Calculations on Rb5CuAs2 in P6_3/mmc with r2SCAN+rVV10 yield an effective mass of holes in the a–b plane of 2.3 m₀ and a m*h,∥c of 2.5 m₀.

Calculations on LiBaBiS3 in P21/m with r2SCAN+rVV10 yield an effective mass of holes at 16° to the bc-plane normal of 0.96 m₀, a hole mass along the b-axis of 1.2 m₀ and a hole eff. mass (16° from c) of 3.5 m₀.

Calculations on CsNaCdCl4 in P21/m with r2SCAN+rVV10 yield a hole mass along the b-axis of 0.65 m₀ and a hole effective mass along [101] of 21 m₀.

With r2SCAN+rVV10, we obtain for C4H3Cl2NS in P2_1/c a hole effective mass at 8° from [101] of 2.3 m₀, an effective mass of holes at 29° to the a-axis of 2.6 m₀ and a hole mass along the b-axis of 45 m₀.

With r2SCAN+U+rVV10, we obtain for NH4WCl6 in C2/c a hole eff. mass (a direction) of 4.5 m₀, a hole mass along the b-axis of 6.4 m₀ and an effective hole mass along the ab-plane normal of 50 m₀.

Calculations on Rb2Li2ThTe4 in C2/m with r2SCAN+rVV10 yield a hole mass along the b-axis of 0.62 m₀, a hole eff. mass (a direction) of 1.3 m₀ and an effective hole mass along the ab-plane normal of 7.5 m₀.

With r2SCAN, we obtain for NdBN2 in R-3c an effective mass of holes in the a–b plane of 1.4 m₀ and a m*h,∥c of 1.2 m₀.

Calculations on Ni5GeO4(BO3)2 in Pmc21 with r2SCAN+U yield a hole eff. mass (a direction) of 1.1 m₀.

Calculations on Ag2Hf(BO3)2 in C2/m with r2SCAN yield a hole mass along the b-axis of 1.2 m₀, an effective mass of holes at 6° to the bc-plane normal of 2.9 m₀ and a hole eff. mass (6° from c) of 5.7 m₀.

With r2SCAN+rVV10, we obtain for C12H11BrN2O in P-1 an effective mass of holes at 4° to the a-axis of 2.3 m₀ and an effective mass of holes at 12° to the ac-plane normal of 12 m₀.

With r2SCAN+rVV10, we obtain for CsCu2I3 in Cmcm a hole eff. mass (a direction) of 1.1 m₀, a m*h,∥c of 1.6 m₀ and a hole mass along the b-axis of 1.8 m₀.

Calculations on Mn3(SeO3)3·H2O in P-1 with r2SCAN+U yield a hole effective mass at 6° from [1−1−1] of 1.0 m₀ and a hole effective mass at 15° from [11−1] of 5.0 m₀.

With r2SCAN+rVV10, we obtain for YMnInTe3 in Pnma a hole mass along the b-axis of 0.44 m₀, a hole eff. mass (a direction) of 0.88 m₀ and a m*h,∥c of 1.0 m₀.

With r2SCAN, we obtain for Li4OsH6 in R-3c an effective mass of holes in the a–b plane of 6.2 m₀ and a m*h,∥c of 6.6 m₀.

With r2SCAN, we obtain for K2PbCr2O8 in R-3m an effective mass of holes in the a–b plane of 5.8 m₀ and a m*h,∥c of 6.2 m₀.

Calculations on Ba2Zr3S8 in C2/m with r2SCAN+rVV10 yield a hole mass along the b-axis of 1.2 m₀, a hole eff. mass (2° from c) of 1.4 m₀ and an effective mass of holes at 2° to the bc-plane normal of 11 m₀.

Calculations on SmGdO2Se in P3m1 with r2SCAN yield an effective mass of holes in the a–b plane of 0.62 m₀ and a m*h,∥c of 3.9 m₀.

Calculations on Mn5O8 in C2/m with r2SCAN+U yield an effective mass of holes at 11° to the bc-plane normal of 1.5 m₀, a hole mass along the b-axis of 2.8 m₀ and a hole eff. mass (11° from c) of 6.7 m₀.

Calculations on RbMnCl2F in P4/mmm with r2SCAN+U yield an effective mass of holes in the a–b plane of 7.8 m₀ and a m*h,∥c of 2.5 m₀.

Calculations on GaCr3S5 in P1 with r2SCAN yield a hole effective mass along [111] of 1.4 m₀, a hole effective mass at 34° from [1−10] of 2.5 m₀ and a hole effective mass at 26° from [11−1] of 2.8 m₀.

With r2SCAN+rVV10, we obtain for K6H4S in Cmcm a hole eff. mass (a direction) of 0.73 m₀.

Calculations on CsGeICl2 in Cm with r2SCAN+rVV10 yield a m*h,∥c of 0.061 m₀, a hole eff. mass (a direction) of 0.43 m₀ and a hole mass along the b-axis of 0.44 m₀.

With r2SCAN+rVV10, we obtain for Rb3Sm2TbTe6 in C2/m a hole eff. mass (a direction) of 0.38 m₀, a hole mass along the b-axis of 0.38 m₀ and an effective hole mass along the ab-plane normal of 2.4 m₀.

With r2SCAN+rVV10, we obtain for CsInSnCl6 in P312 an effective mass of holes in the a–b plane of 18 m₀ and a m*h,∥c of 46 m₀.